First-principles data

According to ωB97M-V without VV10//ωB97X-D3(BJ), gaseous TiMeF3 (name: trifluoro(methyl)titanium) (remark: not checked against measurements) has an average static electronic dipole polarizability of 7.15 Å3. According to a collision-limit estimate on CCSD(T)//PBE0-D3(BJ), the gas-phase reaction PdMe2(PMe3)2 → PdMe2(PMe3) + PMe3 (remark: not checked against measurements) has a log10 of an upper bound on the high-pressure rate constant in s⁻¹ at 200 °C of 4.0, a log10 of an upper bound on the high-pressure rate constant in s⁻¹ at 300 °C of 6.8 and a log10 of an upper bound on the high-pressure rate constant in s⁻¹ at 400 °C of 8.7. At the CCSD(T) with measured sublimation enthalpies and rev-vdW-DF2's formation energy of the solid level, the reaction Rh(CH2CHCH2)3(g) + 5/2 SiH2Cl2(g) → RhSi(s) + 3 CH3CHCH2(g) + 3/2 SiCl2(g) + 2 HCl(g) shows a ΔH_r at 298 K of 0.06 eV. According to HSE06 on r2SCAN geometries, an In atom (bonded to 6 O; to 5 O without the defect; 3.35 Å from the defect) at an O vacancy (charge +2; the missing O was bonded to 3 In and 1 Zn; nearest metals Zn at 1.7 Å, In at 2.2 Å, In at 2.3 Å, Ga at 3.1 Å and Ga at 3.3 Å) in InGaZnO4 in the amorphous state (remark: such values missed their lab check, which had only other elements; a learned potential made the glass; includes a lasting rearrangement of the glass) has a ¹¹⁵In quadrupole coupling C_Q (eQV_zz/h) of 218 MHz. At the LC-ωPBE-D3(BJ)/SMD//B3LYP-D4 level, the breaking of the silicon-silicon bond in SiHF2-SiH3 (a molecular model of silicon) by the HF2⁻ ion in water (microsolvated by 3 extra waters, 1 mol/L etchant, associative route, not the most favorable path found) (remark: this method missed its lab check) shows a Δ‡G at 25 °C (greatest increase from the reactants or any preceding local minimum) of 78.5 kJ/mol. At the LAK level, F on O's site in a stack of monoclinic HfO2(001) between Ti3AlC(001) electrodes (8.6 Å from the electrode's outer plane at interface 1, in the monoclinic HfO2, at a site bonded to 3 Hf, 7.5×10¹³ per cm²) (remark: one site in one model; unstable Bader basins) shows a Bader electrons gained by the electrode from the defect of 0.13 and a Bader charge on F of -0.82 e. At the LAK on r2SCAN geometries level, a Zn atom (bonded to 4 O; 3.78 Å from the defect) at an O vacancy holding one H (charge -1; as H on metal; the missing O was bonded to 1 In, 2 Ga and 1 Zn; nearest metals Ga at 1.6 Å, In at 1.8 Å, Ga at 2.1 Å, Zn at 2.6 Å and Zn at 3.6 Å) in amorphous oxide with a metal composition of In:Ga:Zn = 1:2:1 (remark: such values missed their lab check; a learned potential made the glass; metals trap two of the electrons, and in HSE06 such forms are almost never as stable as charge +1) shows a QCC C_Q for Zn-67 of -23.2 MHz. At the PBEsol on r2SCAN+rVV10 geometries level, a (111) superlattice of perovskite SrTiO3 and SrHfO3 (1 and 1 cation planes in turn, stress-free, space group P21/c, pseudocubic axes a ≤ b ≤ c) (remark: not checked against measurements) shows an average BEC of Sr along a of 2.49 e, an average Born effective charge of Sr along the b axis of 2.55 e, an average Born effective charge of Sr along the c axis of 2.55 e, an average BEC of Hf along a of 6.40 e, an average Born effective charge of Hf along the b axis of 6.39 e and an average Born effective charge of Hf along the c axis of 6.39 e.